{"formula": "a-Te-Ge-Ag (20 at.% Ge and 19 at.% Ag, balance Te)", "xc": "r²SCAN+rVV10", "remark": "a learned potential made the glass; this method failed its lab check; its conductivities tend to be low", "κ_AF at 100 K [W m⁻¹ K⁻¹]": 0.152, "κ_AF at 150 K [W m⁻¹ K⁻¹]": 0.158, "κ_AF at 200 K [W m⁻¹ K⁻¹]": 0.160, "κ_AF at 250 K [W m⁻¹ K⁻¹]": 0.161, "κ_AF at 400 K [W m⁻¹ K⁻¹]": 0.163, "κ_AF at 500 K [W m⁻¹ K⁻¹]": 0.163}
{"formula": "a-Se-Te-Ge (33 at.% Te and 32 at.% Ge, balance Se)", "xc": "r²SCAN+rVV10", "remark": "a learned potential made the glass", "vibrational specific heat (harmonic, T = 500 K) [kJ/(kg K)]": 0.264, "vibrational specific heat (harmonic, T = 600 K) [kJ/(kg K)]": 0.265}